Task: estimate the r²SCAN+rVV10 with independent particles and HSE06's gap result for InGa2Se3 (space group C2/m).
Answer: ε∞ (IPA) 7.35, difference in optical absorption threshold between polarizations 1.30 eV, theoretical maximum solar cell efficiency for a film 500 nm thick 25.1 % and absorption coefficient at 589 nm 1.77 per μm

Q: What does r²SCAN+rVV10 with independent particles and r²SCAN+rVV10's gap give for KTlTe3 (space group Imm2) (gap: own, wavelength: 2000, thickness: 500)?
A: The ε∞ (IPA) is 16.73.

Q: What does r²SCAN+rVV10 with independent particles and HSE06's gap give for Sn2P2Se6 (space group P21/c)?
A: The ε∞ (IPA) is 9.92, the difference in optical absorption threshold between polarizations is 0.35 eV and the absorption coefficient at 589 nm is 1.84 per μm.

Q: What does r²SCAN+rVV10 with independent particles and HSE06's gap give for NiSc6Cl10 (space group P-1)?
A: The ε∞ (IPA) is 7.08, the difference in optical absorption threshold between polarizations is 0.11 eV, the theoretical maximum solar cell efficiency for a film 30 nm thick is 16.8 % and the absorption coefficient at 589 nm is 13.19 per μm.

Q: What does r²SCAN+rVV10 with independent particles and HSE06's gap give for ZnSiAsP (space group I212121)?
A: The ε∞ (IPA) is 9.67, the difference in optical absorption threshold between polarizations is 0.08 eV, the theoretical maximum solar cell efficiency for a film 500 nm thick is 5.6 % and the absorption coefficient at 589 nm is 0.02 per μm.

Task: estimate the r²SCAN+rVV10 with independent particles and HSE06's gap result for RbAuBr2Cl (space group C2/m).
Answer: ε∞ (IPA) 9.28, difference in optical absorption threshold between polarizations 1.29 eV and absorption coefficient at 589 nm 39.58 per μm

Q: What does r²SCAN with independent particles and HSE06's gap give for ZrOSe (space group P213)?
A: The ε∞ (IPA) is 7.60, the Abbe number is 12.7, the difference in optical absorption threshold between polarizations is 0.00 eV, the theoretical maximum solar cell efficiency for a film 500 nm thick is 0.6 % and the absorption coefficient at 589 nm is 0.00 per μm.

Q: What does r²SCAN+rVV10 with independent particles and HSE06's gap give for K2Te2Se (space group Immm)?
A: The ε∞ (IPA) is 12.32, the difference in optical absorption threshold between polarizations is 1.08 eV, the theoretical maximum solar cell efficiency for a film 500 nm thick is 18.9 % and the absorption coefficient at 589 nm is 67.01 per μm.

Q: What does r²SCAN+D4 with independent particles and HSE06's gap give for WSBr4 (space group I4) (gap: HSE06, wavelength: 589, thickness: 500)?
A: The ε∞ (IPA) is 5.34.

Task: estimate the r²SCAN with independent particles and G0W0's gap result for Ba2TiSnO6 (space group P4mm).
Answer: ε∞ (IPA) 4.15, Abbe number 36.1, difference in optical absorption threshold between polarizations 0.39 eV and absorption coefficient at 230 nm 1.71 per μm

Q: What does r²SCAN+rVV10 with independent particles and HSE06's gap give for AgI3 (space group C2)?
A: The ε∞ (IPA) is 8.78, the difference in optical absorption threshold between polarizations is 0.54 eV and the theoretical maximum solar cell efficiency for a film 500 nm thick is 29.9 %.

Q: What does an independent-particle absorption spectrum (r²SCAN+rVV10, shifted to HSE06's gap) give for PdICl (space group P21/c)?
A: The ε∞ (IPA) is 9.61, the difference in optical absorption threshold between polarizations is 0.03 eV and the calculated energy of the absorption threshold above the fundamental gap is 0.03 eV.